| formula | space group | case | theory | remark | result | measured |
|---|---|---|---|---|---|---|
| trigonal YCuOTe | No. 156 | (11-20) face, 8.0 Å slab | DFT (PBE) | - | mean distance to the nearest neighbour 2.276 Å; distance between the film's outermost nuclei 7.846 Å; shortest distance between two atoms 2.051 Å | - |
| In3Ga3Sb2As4 | Cm | (010) surface, 6.4 Å film | DFT-LDA | doubtful: it includes the strain energy of another functional's geometry | surface energy 0.71 J/m² | - |
| monoclinic Al2InB3SbAs5 | No. 8 | - | WC | doubtful | mean electron mass 0.13 electron masses | - |
| rock-salt KF | - | (110) face, 3.8 Å slab | HSE06@PBE | - | calculated band gap 6.79 eV | bulk KF (rock-salt, Fm-3m): band gap = 11.0 eV (approximate) |